DFT results

CuMnPd6 (P4/mmm, no. 123) by r²SCAN (remark: metallic, and in good metals electrons carry most of the heat) → B/G ratio 3.21, longitudinal sound velocity 4.70 km s⁻¹, speed of sound (transverse waves) 2.21 km s⁻¹, Debye sound velocity vD 2.48 km s⁻¹, Debye temperature 303 K, minimum lattice thermal conductivity 0.85 W/mK
GaRh4Sb3Sr2 (P-4m2, no. 115) by r²SCAN (remark: metallic, and in good metals electrons carry most of the heat) → B/G ratio 3.65, longitudinal sound velocity 4.23 km s⁻¹, speed of sound (transverse waves) 1.89 km s⁻¹, Debye sound velocity vD 2.14 km s⁻¹, Debye temperature 230 K, minimum lattice thermal conductivity 0.58 W/mK
perovskite-type BErRh3 by r²SCAN (remark: metallic, and in good metals electrons carry most of the heat) → B/G ratio 2.07, longitudinal sound velocity 5.40 km s⁻¹, speed of sound (transverse waves) 2.93 km s⁻¹, Debye sound velocity vD 3.27 km s⁻¹, Debye temperature 401 K, minimum lattice thermal conductivity 1.1 W/mK
NiAs-type BaO (P63/mmc) by r²SCAN → B/G ratio 2.51, longitudinal sound velocity 4.29 km s⁻¹, speed of sound (transverse waves) 2.19 km s⁻¹, Debye sound velocity vD 2.45 km s⁻¹, Debye temperature 267 K, minimum lattice thermal conductivity 0.64 W/mK; vs measured: BaO (rock salt, Fm-3m): longitudinal speed of sound = 4.523 km/s (298 K, adiabatic, Hill average of single-crystal constants, ultrasonic pulse), transverse speed of sound = 2.476 km/s (296 K, adiabatic, Hill average of single-crystal constants, ultrasonic pulse), Debye temperature = 297 K (296 K, from elastic constants, Hill average of single-crystal constants)
CrO6V2 (P-1, no. 2) by r²SCAN+U → B/G ratio 1.92, longitudinal sound velocity 6.20 km s⁻¹, speed of sound (transverse waves) 3.43 km s⁻¹, Debye sound velocity vD 3.83 km s⁻¹, Debye temperature 487 K, minimum lattice thermal conductivity 1.3 W/mK
AlGa3Y3 (C2/m, no. 12) by r²SCAN (remark: metallic, and in good metals electrons carry most of the heat) → B/G ratio 1.42, longitudinal sound velocity 5.27 km s⁻¹, speed of sound (transverse waves) 3.18 km s⁻¹, Debye sound velocity vD 3.51 km s⁻¹, Debye temperature 371 K, minimum lattice thermal conductivity 0.82 W/mK
uranyl fluoride (UO2F2) (R-3m, no. 166) by r²SCAN+rVV10 → B/G ratio 1.68, longitudinal sound velocity 3.41 km s⁻¹, speed of sound (transverse waves) 1.97 km s⁻¹, Debye sound velocity vD 2.18 km s⁻¹, Debye temperature 262 K, minimum lattice thermal conductivity 0.66 W/mK
cubic NbO3Sr by r²SCAN (remark: metallic, and in good metals electrons carry most of the heat) → B/G ratio 2.11, longitudinal sound velocity 7.33 km s⁻¹, speed of sound (transverse waves) 3.95 km s⁻¹, Debye sound velocity vD 4.41 km s⁻¹, Debye temperature 556 K, minimum lattice thermal conductivity 1.5 W/mK
In5NiY3 (P-62m, no. 189) by r²SCAN (remark: metallic, and in good metals electrons carry most of the heat) → B/G ratio 1.56, longitudinal sound velocity 4.41 km s⁻¹, speed of sound (transverse waves) 2.59 km s⁻¹, Debye sound velocity vD 2.88 km s⁻¹, Debye temperature 299 K, minimum lattice thermal conductivity 0.65 W/mK
CIn2Ir2Ni4 (P4/mmm, no. 123) by r²SCAN (remark: metallic, and in good metals electrons carry most of the heat) → B/G ratio 3.10, longitudinal sound velocity 4.89 km s⁻¹, speed of sound (transverse waves) 2.32 km s⁻¹, Debye sound velocity vD 2.61 km s⁻¹, Debye temperature 332 K, minimum lattice thermal conductivity 0.97 W/mK
LaY2ScS6 (R3) by r²SCAN+rVV10 → B/G ratio 2.86, longitudinal sound velocity 5.37 km s⁻¹, speed of sound (transverse waves) 2.62 km s⁻¹, Debye sound velocity vD 2.95 km s⁻¹, Debye temperature 300 K, minimum lattice thermal conductivity 0.69 W/mK
Ga9O2S13Tl3 (P-6, no. 174) by r²SCAN → B/G ratio 2.15, longitudinal sound velocity 3.65 km s⁻¹, speed of sound (transverse waves) 1.95 km s⁻¹, Debye sound velocity vD 2.18 km s⁻¹, Debye temperature 231 K, minimum lattice thermal conductivity 0.53 W/mK
AuCu6Ga (P-6m2, no. 187) by r²SCAN (remark: metallic, and in good metals electrons carry most of the heat) → B/G ratio 3.18, longitudinal sound velocity 4.55 km s⁻¹, speed of sound (transverse waves) 2.14 km s⁻¹, Debye sound velocity vD 2.41 km s⁻¹, Debye temperature 308 K, minimum lattice thermal conductivity 0.90 W/mK
SrLa2O4 (Fd-3m) by r²SCAN → B/G ratio 2.91, longitudinal sound velocity 5.16 km s⁻¹, speed of sound (transverse waves) 2.50 km s⁻¹, Debye sound velocity vD 2.81 km s⁻¹, Debye temperature 311 K, minimum lattice thermal conductivity 0.78 W/mK
Cu2O3Sr (Cmmm, no. 65) by r²SCAN → B/G ratio 2.08, longitudinal sound velocity 5.68 km s⁻¹, speed of sound (transverse waves) 3.08 km s⁻¹, Debye sound velocity vD 3.43 km s⁻¹, Debye temperature 433 K, minimum lattice thermal conductivity 1.2 W/mK; vs measured: Debye temperature = 400 K (calorimetric, approximate value, low-temperature specific heat)
Ni16Si7Ta6 G phase by r²SCAN (remark: metallic, and in good metals electrons carry most of the heat) → B/G ratio 1.90, longitudinal sound velocity 6.31 km s⁻¹, speed of sound (transverse waves) 3.51 km s⁻¹, Debye sound velocity vD 3.90 km s⁻¹, Debye temperature 509 K, minimum lattice thermal conductivity 1.4 W/mK